r2SCAN on HSE06 geometries gives the Si_Hf–La_Hf pair in polar orthorhombic HfO2 [No. 29] (charge 0, spin 1/2, about C1 symmetry, nucleus: O with 3 Hf at 2.06 to 2.12 Å, 2.56 Å from the atom with the most spin) (remark: a lower, rearranged state exists; the electron may be partly the host's own) an eQV_zz/h at the ¹⁷O nucleus of 1.39 MHz and a ∫(ρ↑ − ρ↓) dV over the atom's Voronoi cell of 0.061 electrons. r2SCAN on HSE06 geometries gives the H_i–Hf_Al pair in alpha-Al2O3 (charge -1, spin 1/2, about C1 symmetry, nucleus: O with 3 Al at 1.81 to 1.91 Å and 1 Hf at 2.09 Å, 2.09 Å from the atom with the most spin) (remark: the sign means little, as η is near 1) an eQV_zz/h at the ¹⁷O nucleus of 2.67 MHz.